Calculated properties

w-Al0.75Sc0.25N:B with B at 8.33% of cation sites, (0001) thin film under -3% biaxial strain, one quasirandom Al32Sc12B4N48 supercell, monodomain state by DFT (LDA) (remark: not checked against measurements) → piezoelectric tensor element e33 1.75 C/m2, piezoelectric tensor element e31 -0.62 C/m2, piezoelectric tensor element e15 -0.53 C/m2, thin-film piezoelectric stress constant e31,f (clamped) -1.37 C/m2
wurtzite-type AlN with calcium substituted on 16.7% and silicon on 16.7% of the cation sites, (0001) thin film under -2% biaxial strain, one quasirandom Al32Ca8Si8N48 supercell, monodomain state by DFT-PBEsol (remark: not checked against measurements; functionals disagree widely) → piezoelectric tensor element e33 0.81 C/m2
w-Al0.67Sc0.33N:B with B at 8.33% of cation sites, (0001) thin film under 0% biaxial strain, one quasirandom Al28Sc16B4N48 supercell, monodomain state by DFT-PBEsol (remark: not checked against measurements) → piezoelectric tensor element e33 2.34 C/m2, piezoelectric tensor element e31 -0.85 C/m2, piezoelectric tensor element e15 -0.25 C/m2, thin-film piezoelectric stress constant e31,f (clamped) -2.53 C/m2
Pca2₁ ZrO2 with Ge on 3.12% and Ti on 3.12% of the cation sites, σ = 0, Zr30GeTiO64 SQS (one configuration), monodomain, direction 1 = longest axis, direction 3 = +P defined from the fluorite structure by DFT-PBEsol (remark: not checked against measurements) → piezoelectric tensor element e33 -1.93 C/m2, piezoelectric tensor element e31 -2.52 C/m2, piezoelectric tensor element e32 -2.26 C/m2, piezoelectric tensor element e15 -0.46 C/m2, piezoelectric tensor element e24 0.90 C/m2
wurtzite GaN with Li on 12.5% of the cation sites and Ti on 25% of the cation sites, stress-free, one quasi-random Ga30Ti12Li6N48 cell, single domain by DFT (r2SCAN) (remark: not checked against measurements; functionals disagree widely) → piezoelectric tensor element e33 1.16 C/m2
w-Al0.83Sc0.17N:Gd with Gd at 2.08% of cation sites, stress-free, Al39Sc8GdN48 SQS supercell, one configuration, monodomain by DFT-PBEsol (remark: not checked against measurements) → piezoelectric tensor element e33 2.02 C/m2, piezoelectric tensor element e31 -0.69 C/m2, piezoelectric tensor element e15 -0.33 C/m2, thin-film piezoelectric stress constant e31,f (clamped) -1.67 C/m2
wurtzite-type AlN with magnesium substituted on 16.7% and germanium on 16.7% of the cation sites, stress-free, Al32Mg8Ge8N48 SQS supercell, one configuration, monodomain by r2SCAN+rVV10 (remark: not checked against measurements) → piezoelectric tensor element e33 1.34 C/m2, piezoelectric tensor element e31 -0.56 C/m2, piezoelectric tensor element e15 -0.32 C/m2, thin-film piezoelectric stress constant e31,f (clamped) -0.95 C/m2
wurtzite ZnO with Na on 8.33% of the cation sites and Al on 8.33% of the cation sites, stress-free, one quasi-random Zn40Na4Al4O48 cell, single domain by DFT (r2SCAN) (remark: not checked against measurements) → piezoelectric tensor element e33 1.24 C/m2, piezoelectric tensor element e31 -0.54 C/m2, piezoelectric tensor element e15 -0.45 C/m2, thin-film piezoelectric stress constant e31,f (clamped) -1.20 C/m2
wurtzite-type AlN with gallium substituted on 12.5% and lanthanum on 12.5% of the cation sites, stress-free, Al36Ga6La6N48 SQS supercell, one configuration, monodomain by DFT-PBEsol (remark: not checked against measurements) → piezoelectric tensor element e33 1.56 C/m2, piezoelectric tensor element e31 -0.55 C/m2, piezoelectric tensor element e15 -0.58 C/m2, thin-film piezoelectric stress constant e31,f (clamped) -1.12 C/m2
HfO2 (polar orthorhombic Pca2₁) doped with La on 12.5% of the cation sublattice and charge-balanced by vacancies on 3.12% of O sites, σ = 0, Hf28La4O62 SQS (one configuration), monodomain, direction 1 = longest axis, direction 3 = +P defined from the fluorite structure by r2SCAN+rVV10 (remark: not checked against measurements) → piezoelectric tensor element e33 -0.33 C/m2, piezoelectric tensor element e31 -0.89 C/m2, piezoelectric tensor element e32 -1.06 C/m2, piezoelectric tensor element e15 -0.01 C/m2, piezoelectric tensor element e24 0.58 C/m2
wurtzite-type Al0.67Sc0.33N with zinc substituted on 2.08% and hafnium on 2.08% of the cation sites, stress-free, Al30Sc16HfZnN48 SQS supercell, one configuration, monodomain by DFT (LDA) (remark: not checked against measurements) → piezoelectric tensor element e33 2.99 C/m2, piezoelectric tensor element e31 -0.82 C/m2, piezoelectric tensor element e15 -0.25 C/m2, thin-film piezoelectric stress constant e31,f (clamped) -3.19 C/m2
wurtzite-type AlN with beryllium substituted on 8.33% and silicon on 8.33% of the cation sites, stress-free, Al40Be4Si4N48 SQS supercell, one configuration, monodomain by r2SCAN+rVV10 (remark: not checked against measurements) → piezoelectric tensor element e33 1.42 C/m2, piezoelectric tensor element e31 -0.55 C/m2, piezoelectric tensor element e15 -0.26 C/m2, thin-film piezoelectric stress constant e31,f (clamped) -0.95 C/m2
Pca2₁ ZrO2 with Gd on 12.5% and Nb on 12.5% of the cation sites, σ = 0, Zr24Gd4Nb4O64 SQS (one configuration), monodomain, direction 1 = longest axis, direction 3 = +P defined from the fluorite structure by hybrid DFT (HSE06) (remark: not checked against measurements; the polar phase is strongly distorted) → piezoelectric tensor element e33 -2.04 C/m2, piezoelectric tensor element e31 -3.02 C/m2, piezoelectric tensor element e32 -2.72 C/m2, piezoelectric tensor element e15 -0.50 C/m2, piezoelectric tensor element e24 0.89 C/m2
HfO2 (polar orthorhombic Pca2₁) doped with Sc on 6.25% of the cation sublattice and charge-balanced by vacancies on 1.56% of O sites, one Hf30Sc2O63 quasi-random supercell as a single-domain (001) film, equibiaxial strain of +1%, Voigt axes set with 1 on the long axis and 3 on the polarization vector counted from the fluorite structure by r2SCAN+rVV10 (remark: not checked against measurements) → piezoelectric tensor element e33 -1.54 C/m2, piezoelectric tensor element e31 -1.88 C/m2, piezoelectric tensor element e32 -1.43 C/m2, piezoelectric tensor element e15 -0.33 C/m2, piezoelectric tensor element e24 0.53 C/m2
wurtzite-type AlN with calcium substituted on 12.5% and silicon on 12.5% of the cation sites, stress-free, Al36Ca6Si6N48 SQS supercell, one configuration, monodomain by hybrid DFT (HSE06) (remark: not checked against measurements) → piezoelectric tensor element e33 1.41 C/m2, piezoelectric tensor element e31 -0.52 C/m2, piezoelectric tensor element e15 -0.36 C/m2, thin-film piezoelectric stress constant e31,f (clamped) -1.00 C/m2
wurtzite Al0.75Sc0.25N with Y on 4.17% of the cation sites, stress-free, one quasi-random Al34Sc12Y2N48 cell, single domain by DFT (r2SCAN) (remark: not checked against measurements) → piezoelectric tensor element e33 2.17 C/m2, piezoelectric tensor element e31 -0.70 C/m2, piezoelectric tensor element e15 -0.28 C/m2, thin-film piezoelectric stress constant e31,f (clamped) -1.82 C/m2
polar orthorhombic (Pca21) ZrO2 with Sr on 3.12% of the cation sites and compensating vacancies on 1.56% of the O sites, (111) film at 0% biaxial strain, one quasi-random Zr31SrO63 cell, single domain, axis 1 the long one and 3 along the polarization as counted from fluorite by DFT-PBEsol (remark: not checked against measurements) → piezoelectric tensor element e33 -1.49 C/m2, piezoelectric tensor element e31 -1.38 C/m2, piezoelectric tensor element e32 -1.84 C/m2, piezoelectric tensor element e15 -0.24 C/m2, piezoelectric tensor element e24 0.70 C/m2
Pca2₁ ZrO2 with Sc on 6.25% and Ta on 6.25% of the cation sites, σ = 0, Zr28Sc2Ta2O64 SQS (one configuration), monodomain, direction 1 = longest axis, direction 3 = +P defined from the fluorite structure by hybrid DFT (HSE06) (remark: not checked against measurements) → piezoelectric tensor element e33 -1.43 C/m2, piezoelectric tensor element e31 -2.24 C/m2, piezoelectric tensor element e32 -1.81 C/m2, piezoelectric tensor element e15 -0.37 C/m2, piezoelectric tensor element e24 0.64 C/m2
ZrO2 (polar orthorhombic Pca2₁) doped with Ca on 3.12% of the cation sublattice and charge-balanced by vacancies on 1.56% of O sites, one Zr31CaO63 quasi-random supercell as a single-domain (111) film, equibiaxial strain of +3%, Voigt axes set with 1 on the long axis and 3 on the polarization vector counted from the fluorite structure by r2SCAN+rVV10 (remark: not checked against measurements) → piezoelectric tensor element e33 -1.31 C/m2, piezoelectric tensor element e31 -2.54 C/m2, piezoelectric tensor element e32 -2.40 C/m2, piezoelectric tensor element e15 -0.29 C/m2, piezoelectric tensor element e24 1.00 C/m2
cation-deficient wurtzite AlN with 2.08% of cation sites vacant to compensate Zr on 6.25% of cation sites, (0001) thin film under +3% biaxial strain, one quasirandom Al44Zr3N48 supercell, monodomain state by DFT-PBEsol (remark: not checked against measurements) → piezoelectric tensor element e33 2.94 C/m2, piezoelectric tensor element e31 -0.52 C/m2, piezoelectric tensor element e15 -0.11 C/m2, thin-film piezoelectric stress constant e31,f (clamped) -2.11 C/m2
HfO2 (polar orthorhombic Pca2₁) doped with Sr on 9.38% of the cation sublattice and charge-balanced by vacancies on 4.69% of O sites, σ = 0, Hf29Sr3O61 SQS (one configuration), monodomain, direction 1 = longest axis, direction 3 = +P defined from the fluorite structure by r2SCAN+rVV10 (remark: not checked against measurements; the polar phase is strongly distorted; functionals disagree widely) → piezoelectric tensor element e33 -0.56 C/m2
Pca2₁ ZrO2, single-domain (101) epitaxial film at -3% in-plane biaxial strain, 1 ∥ long axis, 3 ∥ polarization defined relative to the fluorite phase by DFT (LDA) (remark: not checked against measurements) → piezoelectric tensor element e33 -2.47 C/m2, piezoelectric tensor element e31 -1.11 C/m2, piezoelectric tensor element e32 -2.52 C/m2, piezoelectric tensor element e15 -0.17 C/m2, piezoelectric tensor element e24 0.73 C/m2
Pca2₁ Hf0.5Zr0.5O2, one Hf16Zr16O64 quasi-random supercell as a single-domain (011) film, equibiaxial strain of 0%, Voigt axes set with 1 on the long axis and 3 on the polarization vector counted from the fluorite structure by DFT (r2SCAN) (remark: not checked against measurements) → piezoelectric tensor element e33 -1.37 C/m2, piezoelectric tensor element e31 -1.87 C/m2, piezoelectric tensor element e32 -1.66 C/m2, piezoelectric tensor element e15 -0.30 C/m2, piezoelectric tensor element e24 0.68 C/m2
Pca2₁ ZrO2 with Lu on 6.25% and Ta on 6.25% of the cation sites, σ = 0, Zr28Lu2Ta2O64 SQS (one configuration), monodomain, direction 1 = longest axis, direction 3 = +P defined from the fluorite structure by DFT (LDA) (remark: not checked against measurements) → piezoelectric tensor element e33 -1.72 C/m2, piezoelectric tensor element e31 -1.26 C/m2, piezoelectric tensor element e32 -1.64 C/m2, piezoelectric tensor element e15 -0.18 C/m2, piezoelectric tensor element e24 0.79 C/m2